DFT results

compound; symmetry; functional; result
Ba₂NiPtO₆; P3̄m1, no. 164; r2SCAN+U; "average QTAIM atomic volume of Ba 23.5 Å^3; average QTAIM atomic volume of Ni 6.6 Å^3; average QTAIM atomic volume of Pt 12.9 Å^3; average QTAIM atomic volume of O 12.8 Å^3"
Pd₃Pt₄; Immm, no. 71; HSE; calculated electronic band gap 0.00 eV
Rb₂Al₂O(PO₄)₂; P1̄, no. 2; r²SCAN; volume 15.5 Å^3/atom
Mo₃IrB₃; Cmcm, no. 63; r²SCAN; "average QTAIM atomic volume of Mo 12.6 Å^3; average QTAIM atomic volume of Ir 16.1 Å^3; average QTAIM atomic volume of B 7.7 Å^3"